Crystal, Symmetry, Theory, Remark, Result
HfS3(001) (P21/m) on a Ga2O3(01-12) (R-3c) substrate, -, r2SCAN+rVV10, -, work of separation per unit area 0.419 J/m2; minimum interfacial distance 2.79 Å; potential step due to the interface dipole -0.833 eV
MoxW1−xTe2 (x = 0.25)/WSe2 bilayer, -, r2SCAN+rVV10 with HSE06 band edges, -, CBO (top layer relative to the bottom layer) -0.115 eV
amorphous Al2Ba2O5 on GaN, -, DFT (r2SCAN), a learned potential made the glass, insulator mass density ρ 4.29 g/cm3; ion-clamped dielectric constant of the insulator 2.97
IrO2(110) (P42/mnm) on a ZnF2(110) (P42/mnm) substrate, -, r2SCAN+rVV10, -, minimum interfacial distance 1.97 Å; potential step due to the interface dipole -0.270 eV
HfCaO3, #148, DFT (r2SCAN), -, volumetric mass density 6.56 g/cm3; signed distance to the hull of all other phases (positive above) 31 meV/atom; atomisation energy per atom 7.02 eV atom⁻¹
BP(110) (F-43m) contacted by LaPt2(110) (Fd-3m), -, r2SCAN+rVV10 with HSE06 band edges, this method failed a lab check: a barrier's change between two metals on one substrate, n-type SBH 1.29 eV; p-type SBH 0.656 eV
Pt3Ge(101) (I4/mcm) on a BaSnO3(100) (Pm-3m) substrate, -, r2SCAN+rVV10, this method failed a lab check: work of separation, work of separation per unit area 1.75 J/m2
"Pm-3n Nb3Pt(110) on Fm-3m CdF2(110), fit 2", -, r2SCAN+rVV10, -, minimum interfacial distance 2.15 Å; potential step due to the interface dipole 0.324 eV